Computed values

## Ta$_{2}$MoCo [No. 123]
DFT-r2SCAN results
unscreened Drude plasma energy: 4.58 eV
lowest plasmon energy: 21.92 eV
solar absorptance α$_{s}$ (opaque): 42 %
luminous transmittance of a 10 nm thick film: 15 %
hyperbolic spectral bandwidth Δ(ħω): 0.00 eV
average interband ε₂ between 800 and 2500 nm: 28

## TlFeBr$_{4}$ [No. 141]
r2SCAN+U+rVV10 shifted to the HSE06 gap results
n$_{o}$(589 nm): 2.10
refractive index at 589 nm for light polarized along c: 2.19

## BaPd [No. 63]
DFT-r2SCAN results
real part of the dielectric function at 633 nm: 3.4
imaginary part of the dielectric function at 633 nm: 12

## Mg$_{6}$RhAg [No. 139]
DFT-r2SCAN results
Rh 4d orbital occupancy per atom: 9.0
occupied Rh 4d band center relative to the Fermi level: -2.02 eV
Ag 4d orbital occupancy per atom: 9.9
occupied Ag 4d band center relative to the Fermi level: -5.62 eV